First-principles data

When MnNi2Zn [Pmmm] (+4.5% shear strain between [010] and [100]) is calculated with WC, the theoretical band gap is 0.00 eV. When Mg3Sb2 (magnesium antimonide) [P-3m1] (-3% biaxial strain in the (10-10) plane) is calculated with LDA (VWN), the theoretical band gap is 0.00 eV. In the lab, unstrained Mg3Sb2 (P-3m1) shows a band gap of 0.82 eV (0 K). When CdZnS2 [P-4m2] (-4.5% biaxial strain in the (001) plane) is calculated with DFT-HSE06, the theoretical band gap is 2.07 eV. We ran GLLB-SC on GeO6Si2 [C222] (-1.5% uniaxial strain along [001]) and found that its theoretical band gap is 8.33 eV.